Calculated properties

amorphous HfO2 with 6.7 OH per nm², reaction O-[C4H12NSi]* + Ru(EtCp)2 → O-Ru(EtCp)* + [C4H12NSi]EtCp (Ru(EtCp)2 = bis(ethylcyclopentadienyl)ruthenium) at a full inhibitor layer of bis(dimethylamino)dimethylsilane (bound by SiMe2(NMe2)2 + H* → SiC4H12N* + C2H7N; 1.7 per nm²), 1.19 nm² cell, gas at 10 Pa by transition-state theory on HSE06-D3(BJ)//r²SCAN+rVV10 (remark: not checked against measurements; from a constrained structure, not a true saddle; one patch of a glass that a learned potential made; the final products' energy is unknown; with estimated vibrations) → log10(net TOF / s⁻¹) at 150 °C, without competing reactions -57.8, log10(net TOF / s⁻¹) at 250 °C, without competing reactions -47.1, log10(net TOF / s⁻¹) at 350 °C, without competing reactions -39.8
the aqueous cleavage of the Si-C bond of SiF3-CH3 (a cluster model of a low-k organosilicate) by OH⁻, 1 further explicit water, etchant at 1 mol/L, associative path by PBE0-D3(BJ)/SMD//B3LYP-D4 (remark: this method missed its lab check; with so few waters the separated reactants lie too high, so the etchant seems too reactive) → ΔG(separated reactants → reactant complex) at 25 °C 31.2 kJ/mol, G(TS1) − G(separated reactants) for Si–O bond formation with H transfer at 25 °C 35.1 kJ/mol, free energy of the adduct intermediate relative to the isolated reactants at 25 °C -67.5 kJ/mol, Gibbs energy of the second transition state relative to the separated reactants (Si-O forms, Si-C breaks and H transfer, 25 °C) 73.2 kJ/mol, product-complex free energy at 25 °C, referenced to the free reactants -165.5 kJ/mol
conversion of the ring species cyclo[CH2CH2CH2CH2CH2CH2]* to cyclo[CH2CH2CH2CH2CH2CH]* with release of H* onto Co(0001) by rev-vdW-DF2 (remark: not checked against measurements) → reaction energy relative to isolated adsorbed species, without coadsorbate interactions 0.25 eV
w-Zn0.67Mg0.33O(0001) capacitor (Al(111) electrodes, shorted, V = 0), 8 cation planes thick, ordered alloy with zigzag chains of the rarer cation, fcc Al strained to fit the film, single domain, planes counted from the interface that the polarization points away from by r²SCAN+rVV10 (remark: not checked against measurements; an electrode reconstructed; an interface reacted) → Bader charge averaged over the cations in cation plane 7 1.05 e, Bader charge averaged over the cations in cation plane 8 0.63 e